1. GeSe$_{2}$Sr in P2$_{1}$/c, No. 14: r2SCAN+rVV10 E$_{f}$ -1.3 eV per atom
2. AuP$_{4}$Re in C2/m, No. 12: DFT-r2SCAN E$_{f}$ -0.2 eV per atom
3. LaBeSiH in P4/nmm: DFT-r2SCAN E$_{f}$ -0.6 eV per atom
4. Ba2UO2Br2F4 in I4/mmm: DFT-r2SCAN E$_{f}$ -3.5 eV per atom